Relaxed structures from a DFT study of the reaction AlH3(N(CH3)3)* → AlH3* + N(CH3)3* on Ir(111) precovered with 3.1 acac per nm²

They can include metastable forms and reference structures, such as a clean host or a free molecule. Learned potentials proposed many of the starting structures, and made any amorphous part.

A slab (C25H35Ir150O10), relaxed in rev-vdW-DF2 with the first 100 atoms held:
220
Lattice="13.643 0 0 -6.8215 11.8152 0 0 0 32.5" pbc="T T F"
Ir 1.364 0.788 6
Ir 4.093 0.788 6
Ir 6.821 0.788 6
Ir 9.55 0.788 6
Ir 12.279 0.788 6
Ir 0 3.151 6
Ir 2.729 3.151 6
Ir 5.457 3.151 6
Ir 8.186 3.151 6
Ir 10.914 3.151 6
Ir -1.364 5.514 6
Ir 1.364 5.514 6
Ir 4.093 5.514 6
Ir 6.822 5.514 6
Ir 9.55 5.514 6
Ir -2.729 7.877 6
Ir 0 7.877 6
Ir 2.729 7.877 6
Ir 5.457 7.877 6
Ir 8.186 7.877 6
Ir -4.093 10.24 6
Ir -1.364 10.24 6
Ir 1.364 10.24 6
Ir 4.093 10.24 6
Ir 6.822 10.24 6
Ir 0 0 8.228
Ir 2.729 0 8.228
Ir 5.457 0 8.228
Ir 8.186 0 8.228
Ir 10.914 0 8.228
Ir -1.364 2.363 8.228
Ir 1.364 2.363 8.228
Ir 4.093 2.363 8.228
Ir 6.822 2.363 8.228
Ir 9.55 2.363 8.228
Ir -2.729 4.726 8.228
Ir 0 4.726 8.228
Ir 2.729 4.726 8.228
Ir 5.457 4.726 8.228
Ir 8.186 4.726 8.228
Ir -4.093 7.089 8.228
Ir -1.364 7.089 8.228
Ir 1.364 7.089 8.228
Ir 4.093 7.089 8.228
Ir 6.821 7.089 8.228
Ir -5.457 9.452 8.228
Ir -2.729 9.452 8.228
Ir 0 9.452 8.228
Ir 2.729 9.452 8.228
Ir 5.457 9.452 8.228
Ir 0 1.575 10.456
Ir 2.729 1.575 10.456
Ir 5.457 1.575 10.456
Ir 8.186 1.575 10.456
Ir 10.914 1.575 10.456
Ir -1.364 3.938 10.456
Ir 1.364 3.938 10.456
Ir 4.093 3.938 10.456
Ir 6.822 3.938 10.456
Ir 9.55 3.938 10.456
Ir -2.729 6.301 10.456
Ir 0 6.301 10.456
Ir 2.729 6.301 10.456
Ir 5.457 6.301 10.456
Ir 8.186 6.301 10.456
Ir -4.093 8.665 10.456
Ir -1.364 8.665 10.456
Ir 1.364 8.665 10.456
Ir 4.093 8.665 10.456
Ir 6.821 8.665 10.456
Ir -5.457 11.027 10.456
Ir -2.729 11.027 10.456
Ir 0 11.027 10.456
Ir 2.729 11.027 10.456
Ir 5.457 11.027 10.456
Ir 1.364 0.788 12.684
Ir 4.093 0.788 12.684
Ir 6.821 0.788 12.684
Ir 9.55 0.788 12.684
Ir 12.279 0.788 12.684
Ir 0 3.151 12.684
Ir 2.729 3.151 12.684
Ir 5.457 3.151 12.684
Ir 8.186 3.151 12.684
Ir 10.914 3.151 12.684
Ir -1.364 5.514 12.684
Ir 1.364 5.514 12.684
Ir 4.093 5.514 12.684
Ir 6.822 5.514 12.684
Ir 9.55 5.514 12.684
Ir -2.729 7.877 12.684
Ir 0 7.877 12.684
Ir 2.729 7.877 12.684
Ir 5.457 7.877 12.684
Ir 8.186 7.877 12.684
Ir -4.093 10.24 12.684
Ir -1.364 10.24 12.684
Ir 1.364 10.24 12.684
Ir 4.093 10.24 12.684
Ir 6.822 10.24 12.684
Ir 2.723 0.003 14.935
Ir 10.928 0.006 14.933
Ir -1.362 2.375 14.94
Ir 1.363 2.361 14.902
Ir 4.095 2.352 14.906
Ir 6.813 2.361 14.884
Ir 9.567 2.37 14.904
Ir -2.717 4.722 14.912
Ir 0 4.731 14.943
Ir 2.705 4.73 14.917
Ir 5.46 4.734 14.882
Ir 8.204 4.724 14.891
Ir -4.09 7.096 14.875
Ir -1.351 7.099 14.934
Ir 1.358 7.089 14.902
Ir 4.075 7.093 14.94
Ir 6.82 7.107 14.9
Ir -2.732 9.455 14.9
Ir -0.031 9.456 14.906
Ir 2.724 9.455 14.889
Ir 8.164 9.474 14.941
Ir -1.365 11.807 14.894
Ir 1.349 11.811 14.877
Ir 6.812 11.808 14.933
Ir 5.439 9.441 14.951
Ir 2.808 1.59 17.047
Ir 8.189 1.582 17.028
Ir 4.143 3.956 17.043
Ir 2.69 11.063 17.04
Ir 0.01 1.565 17.116
Ir 5.513 1.628 17.098
Ir 10.922 1.567 17.127
Ir -1.345 3.968 17.135
Ir 6.836 3.968 17.053
Ir 2.752 6.231 17.109
Ir -2.737 6.325 17.059
Ir 5.486 6.282 17.064
Ir 8.207 6.3 17.058
Ir -4.112 8.635 17.051
Ir -1.383 8.647 17.133
Ir 1.346 8.713 17.056
Ir 4.044 8.651 17.127
Ir -5.449 11.028 17.133
Ir -2.726 10.998 17.103
Ir 5.426 10.999 17.144
Ir 1.384 3.858 17.242
Ir 9.54 3.947 17.164
Ir 0.06 6.318 17.221
Ir 6.808 8.629 17.22
Ir 0.001 11.068 17.196
O 5.914 1.235 19.045
O 2.805 2.028 18.997
O 2.312 6.222 19.072
C 1.071 6.828 19.139
C 1.307 8.354 19.083
C -0.784 11.677 19.128
C 0.437 1.773 19.154
C 1.642 2.772 19.177
O 3.68 8.765 19.235
C -2.225 11.085 19.168
O 10.611 1.52 19.263
C 9.676 3.754 19.284
O -1.588 4.129 19.289
O -1.725 8.742 19.258
O 5.444 10.858 19.257
O -5.433 11.357 19.26
C 6.694 8.776 19.363
H 7.734 9.117 19.545
H 8.536 6.777 19.593
H 0.467 8.853 19.571
H -0.417 2.208 19.697
C -2.323 9.756 19.738
H -2.886 11.805 19.674
C 0.924 0.554 19.839
C 9.832 2.358 19.781
H 8.806 4.207 19.772
C 10.921 4.404 19.769
C 2.562 8.666 19.79
C 5.866 9.881 19.917
C 6.516 7.459 20.089
H 1.144 11.533 20.109
H 2.327 4.554 20.202
H -0.119 5.383 20.21
C 0.252 6.4 20.337
C 0.088 11.329 20.327
C 1.821 3.609 20.431
C 7.776 6.682 20.388
H -0.602 7.077 20.449
O 5.442 7.057 20.525
H 7.517 5.63 20.561
H -2.774 6.359 20.59
H -0.014 10.278 20.622
H -4.174 9.767 20.765
H 8.043 2.084 20.897
H 0.863 3.818 20.923
C -2.79 5.319 20.96
C -3.117 9.548 20.993
C 9.131 2.008 21.058
H 2.471 3.052 21.128
H 6.589 0.138 21.183
H 0.877 6.441 21.249
C 0.984 0.568 21.34
H 8.203 7.1 21.32
C 2.521 8.805 21.288
H 9.387 0.992 21.383
H -3.023 8.518 21.36
C 5.659 9.928 21.404
H 9.933 5.172 21.538
H -1.908 5.184 21.599
H 2.894 9.794 21.589
H 1.698 1.343 21.655
H 3.183 8.037 21.718
H 1.504 8.674 21.674
H 5.105 9.034 21.711
H 5.124 10.84 21.693
H -5.509 11.418 21.74
H 0.005 0.845 21.758
H 9.394 2.731 21.848
H -2.803 10.263 21.771
H 6.631 9.883 21.918
